Computed values

Crystal  Symmetry  Case  Method  Formation energy [eV]
trigonal As4 Ga1 In5 P2  #156  neutral gallium on the indium site (Ga_In) (site 2 of 5), 36-atom supercell, elemental reference states  r2SCAN  -0.17
cubic Ag1 Al6 Cu1  #225  neutral copper vacancy (V_Cu), 32-atom supercell, elemental reference states  MACE-MPA-0 (machine-learned potential)  0.76
monoclinic Pb7 Se5 Te2  #12  neutral selenium vacancy (V_Se) (site 3 of 3), 42-atom supercell, elemental reference states  PBEsol  2.23
trigonal Ga1 In2 S1 Se2  #156  neutral indium on the gallium site (In_Ga) (site 1 of 2), 36-atom supercell, elemental reference states  r2SCAN+D3(BJ)  -0.08